Calculated properties

1. CHCHCHC on Ir(100): optB88-vdW//rev-vdW-DF2 (remark: the same calculation in rev-vdW-DF2 missed its lab check) formation energy (against CH4(g) and H2(g)) 3.33 eV
2. the reaction MoBr2* + H* → MoBr* + HBr* on Si-terminated hexagonal MoSi2(10-11): harmonic transition-state theory on optB88-vdW//rev-vdW-DF2 (remark: the same calculation in rev-vdW-DF2 missed its lab check on barriers) log10 of the forward rate constant in s⁻¹ (200 °C, per site at unit coverages) -0.1, log10 of the forward rate constant in s⁻¹ (300 °C, per site at unit coverages) 2.3, log10 of the forward rate constant in s⁻¹ (400 °C, per site at unit coverages) 3.9, log10 of the backward rate constant in s⁻¹ (300 °C, per site at unit coverages) 11.9
3. amorphous Ta2O5, reaction Ta-O + CH3OH → Ta-OCH3 + H-O of one molecule with one Ta-O bond, mean over 3 typical bonds: PBE0-D3(BJ) on r2SCAN+rVV10 geometries (remark: barely checked against measurements; a learned potential made the glass; probably about 0.2 eV too low, to judge by coupled cluster on molecules; the search is unsure in glasses with a metal; at some sites the attacked bond doesn't fully break; a higher saddle may lie on the way; the search may have missed a lower form; at some sites it includes a lasting rearrangement of the glass) transition-state energy (relative to the free gas and the empty glass) 2.15 eV
4. gaseous SnF4(OH2), name: aquatetrafluorotin: binary-encounter-Bethe (BEB) theory on G0W0 levels//ωB97X-D3(BJ) (remark: this method missed its lab check) peak total electron-impact ionization cross section 9.98 Å²
5. diamond(111), with one H on each top C atom, ordered monolayer of the alkene C6H12 (C-H* + R-CH=CH2 → C-CH2CH2R*, R = butyl): r2SCAN+rVV10 on rev-vdW-DF2 geometries (remark: not checked against measurements; a small difference, which magnifies errors) reaction energy per added molecule (on going from 3.65 to 4.56 per nm², negative if favourable) -0.9 eV, reaction energy per added molecule (on going from 4.56 to 5.21 per nm², negative if favourable) -0.6 eV
6. gaseous SiF(OEt), name: ethoxofluorosilicon: binary-encounter-Bethe (BEB) theory on G0W0 levels//ωB97X-D3(BJ) (remark: not checked against measurements) total electron-impact ionization cross section at 100 eV 11.2 Å², total electron-impact ionization cross section at 200 eV 9.18 Å², total electron-impact ionization cross section at 500 eV 5.55 Å², total electron-impact ionization cross section at 1000 eV 3.40 Å²
7. amorphous La2Si2O7 network, reaction La-O + CH3OH → La-OCH3 + H-O of one molecule with one La-O bond, single reaction site chosen for low E_TS and low E_product, 2.16 Å bond, first shell of attacked La: 6 O, of leaving O: 3 La, θ at O = 127° and 138° relative to the bond: r2SCAN on r2SCAN+rVV10 geometries (remark: barely checked against measurements; a learned potential made the glass; other bonds change too; probably about 0.2 eV too low, to judge by coupled cluster on molecules; the search is unsure in glasses with a metal; the attacked bond doesn't fully break) transition-state energy (relative to the free gas and the empty glass) 0.17 eV
8. low-cristobalite SiO2(101) carrying 4.9 single silanol (≡Si–OH) sites per nm², etch step (*CH2)SiF(CH3)2 + HCl(g) → *CH3 + SiClF(CH3)2(g) (HCl breaking the last Si-C back bond), A_cell = 1.63 nm²: RPBE//r2SCAN+rVV10 (remark: not checked against measurements) adsorption energy before reaction (negative if bound) -0.09 eV, reaction energy (from the separated reactants to the separated products) -1.11 eV, reaction energy (from the separated reactants to the adsorbed products, before desorption) -0.90 eV, desorption energy of the gaseous product -0.21 eV
9. 4H-SiC (space group P63mc), F on C's site next to N on C's site, 4H polytype, charge -1, C1 symmetry, atom: the defect's N, with 3 Si as neighbours: RPBE at r2SCAN's lattice single-atom (Einstein) wavenumber (stiffest axis, with all other atoms held) 812 cm-1
10. Ge(110) bearing one H per top Ge atom, following adsorption of 4.4 H per nm², reaction H(g) → H(surface), 1.36 nm² slab cell: rev-vdW-DF2//r2SCAN+rVV10 (remark: r2SCAN+rVV10 missed its lab check on metals; a rebuilt layer, which a real surface needn't reach) mean reaction energy (from zero up to this coverage) -2.23 eV
11. interstitial H in amorphous Sn-Zn oxide (Sn:Zn = 1:2), 154-atom sample no. 6: HSE06 (remark: a learned potential made the glass; the activation energy is too high, to judge by measurements on In-Ga-Zn oxides) long-range migration barrier from the deepest site (charge +1) 1.32 eV
12. rhombohedral lanthanum aluminate, Cu_Al defect, charge -2, atom: O with 1 Al at 1.80 Å, 1 Cu at 2.08 Å and 4 La at 2.40 to 2.88 Å, 2.1 Å from the defect: r2SCAN Bader charge of O (ground state) -1.47 e, change in the Bader charge of O (from the perfect crystal) 0.09 e